Computed values

* In6Ag3Ba2 (P31m): r2SCAN lattice parameter a 8.677 Å, lattice parameter c 4.696 Å
* Co2Hf5Sb (Fmmm), neutral point defect V(Sb), supercell size: 32 atoms: PBEsol (remark: doubtful: it relaxed to a cell whose proportions differ from the given one's by over 8%) D(E) averaged from about 0.4 eV below to about 0.4 eV above EF 1.143 states/eV per atom
* FePd5, (010) film, about 11 Å thick, with Pt for the outermost Pd: BEEF-vdW electron work function 5.6 eV
* wurtzite magnesium telluride, point defect Ti(Mg), 1 in every 24 substituted: HSE06 energy of substitution 0.8 eV
* Pt2CuIn4 (R-3m): BEEF-vdW (remark: doubtful: it includes the strain energy of another functional's geometry) formation energy per atom -0.3 eV per atom
* ordered Zn0.5Hg0.5S0.5Se0.5 (Cm), point defect Au(Zn), (10-10) biaxial strain ε∥ = -3% (ordered-cell indexing), 25% Au: PBEsol calculated energy gap between occupied and unoccupied states 0.000 eV
* SnLa4Sb2 (I-42d), neutral point defect Sn(Sb), supercell size: 28 atoms: PBEsol D(E) averaged from about 0.4 eV below to about 0.4 eV above EF 0.840 states/eV per atom
* Mo3NbS3Se5 (Cm), point defect N(S) (next to 2 Mo and 1 Nb), 1 in every 6 substituted: r2SCAN+D3(BJ) energy of substitution 1.8 eV
* Pd5YTe (P4/mmm), neutral point defect Y(i), 28-atom simulation cell, with respect to the elemental phases: PBEsol formation energy E_f -0.7 eV
* SnAgBaNaS4 (I-4), point defect As(S), doped with 25% arsenic: HSE06 calculated largest spacing between adjacent energy levels near the Fermi level 1.530 eV, calculated energy gap between occupied and unoccupied states 0.000 eV
* Pd2Sc3 (R-3), point defect Lu(Sc) (10-fold site), 1 in every 18 substituted: HSE06 energy of substitution 0.0 eV
* Pd7Sr3Si2 (C2/m), neutral point defect Sr(i), supercell size: 36 atoms: r2SCAN D(E) averaged from about 0.4 eV below to about 0.4 eV above EF 0.383 states/eV per atom
* CaSb (P63/mmc), (10-10) surface, 12.3 Å film: LDA (remark: doubtful) electron work function 3.2 eV
* Pt3Mo (I4/mmm), (100) face, 3.9-Å-thick slab: mBEEF D(E) averaged from about 0.2 eV below to about 0.2 eV above EF 0.979 states/eV per atom
* rutile molybdenum dioxide, (101) face, 5.2-Å-thick slab: PBEsol surface energy γ 0.6 J m⁻²
* Sr2Pt3GaSi4 (C222): r2SCAN-L D(E) averaged from about 0.4 eV below to about 0.4 eV above EF 0.371 states/eV per atom